HSE predicts that the (11-20) surface plane of IrPtTe6 (iridium platinum telluride) (R-3) (thickness t = 13.1 Å) has a calculated band gap of 0.00 eV.